## LaPd<sub>4</sub>Zn<sub>7</sub>Ga in Cm, two widely spaced dopants
optPBE-vdW results
remark: doubtful: the cells may differ in a second way, such as a distortion that only some of them made, so their differences needn't come from the stated change
density of states within about 0.4 eV of the Fermi energy: 0.468 states/eV per atom

## Cd<sub>2</sub>SnGeP<sub>4</sub> in I-4, bismuth on the tin site, 1/4 substitution
MVS results
calculated largest eigenvalue gap in the neighborhood of the Fermi level: 0.612 eV
calculated electronic gap between occupied and empty levels: 0.000 eV

## ZrS<sub>2</sub> in Fd-3m, (001) surface, 12.9-Å-thick slab
HISS results
electron affinity: 5.08 eV

## CoNi2 in Immm, (001) surface, 7.3 Å film
DFT (PBEsol) results
WF: 4.63 eV

## MgMnSi in P4/nmm
MACE-MPA-0 (machine-learned potential) results
remark: without LO-TO splitting
highest optical phonon frequency at Γ: 303 cm-1

## MgCN<sub>2</sub> in I-42d, boron on the carbon site, 1/8 substitution
DFT-LDA results
remark: doubtful: it includes the strain energy of another functional's geometry
energy of substitution: 1.10 eV

## Ti<sub>4</sub>TaNb<sub>3</sub>Ru<sub>8</sub> in R-3m
DFT (PBEsol) results
bulk modulus: 247 GPa

## Zr<sub>4</sub>CoPt in P4/mcc, (101) surface, 4.1-Å-thick slab
DFT-LDA results
density of states within about 0.2 eV of the Fermi energy: 1.310 states/eV per atom

## Sr<sub>3</sub>Pd<sub>4</sub>Sb<sub>4</sub> in Pmmm
TM results
density of states within about 0.4 eV of the Fermi energy: 0.347 states/eV per atom

## Na<sub>2</sub>TiF<sub>6</sub> in P-31m, neutral sodium self-interstitial, 27 atoms per supercell, pure elements as reference
SevenNet-l3i5 (machine-learned potential) results
formation energy E<sub>f</sub>: -1.22 eV

## Pt3In in I4/mmm, (100) surface, 8.1 Å film
r2SCAN+SOC results
surface energy: 1.60 J/m^2

## Fe2Co3, (0001) film, about 10 Å thick ({111} on the underlying cubic axes), with Ni for the outermost Fe
BEEF-vdW results
density of states within about 0.2 eV of the Fermi energy: 1.167 states/eV per atom
spin polarization around the Fermi energy: -75.26 %
largest atomic spin magnetic moment: 1.744 Bohr magnetons

## ScZr2ZnN in P4/mmm
DFT (PBEsol) results
density of states within about 0.4 eV of the Fermi energy: 0.466 states/eV per atom

## W2Te3S in Cm
rVV10 results
E<sub>form</sub>: -0.17 eV per atom

## Ti<sub>2</sub>CSb in P6<sub>3</sub>/mmc, (11-20) surface, 8.0-Å-thick slab
DFT (PBEsol) results
surface energy: 1.92 J/m^2

## Pt<sub>2</sub>B in P6<sub>3</sub>/mmc, hafnium on the platinum site, with 6.25% hafnium
DFT (PBEsol) results
density of states within about 0.4 eV of the Fermi energy: 0.410 states/eV per atom

## Ir<sub>2</sub>ZnGa in P4/mmm
HSE06 hybrid DFT results
density of states within about 0.4 eV of the Fermi energy: 0.197 states/eV per atom

## A-type Y<sub>2</sub>O<sub>3</sub> in P-3m1, erbium on the yttrium site, 1/12 substitution
BEEF-vdW results
total spin magnetic moment of the cell: 3 Bohr magnetons
largest atomic spin magnetic moment: 2.828 Bohr magnetons

## Ga6AlSn in P4/mmm, neutral Ga vacancy (next to 4 Al and 8 Ga), 32-atom cell, from the pure elements
DFT (PBEsol) results
remark: doubtful
formation energy E<sub>f</sub>: 0.25 eV

## Gd<sub>2</sub>TaNbO<sub>8</sub> in P2
DFT (PBEsol) results
calculated VBM–CBM gap: 3.28 eV

## HgAsP in R3m
MACE-MPA-0 (machine-learned potential) results
remark: without LO-TO splitting
highest optical phonon frequency at Γ: 331 cm-1

## Ag<sub>2</sub>Sb<sub>2</sub>SeS<sub>5</sub> in Cm
DFT (PBEsol) results
E<sub>form</sub>: -0.12 eV per atom

## perovskite ZnGeO<sub>3</sub> in Pnma, (100) surface, 10.1-Å-thick slab
vdW-DF-C09 results
ionisation energy: 6.47 eV

## neodymium aluminum germanide (NdAl2Ge2) in P-3m1, no. 164, (11-20) surface plane, 6.3-Å-thick slab
DFT (PBEsol) results
net magnetization: 0.68 μB per atom